Computed values

## TeZr (P63mc, #186)
PET-OMat-S (machine-learned potential) results
ΔE (vs. I41md phase): 543.8 meV atom⁻¹

## HfPtO4 (Cmmm), started as Cmmm
DFT-LDA results
remark: doubtful: it includes the strain energy of another functional's geometry
ΔE (vs. I41md phase): -25.79 meV atom⁻¹

## TaP (P-6m2)
RPA@r2SCAN results
ΔE (vs. I41md phase): 7.88 meV atom⁻¹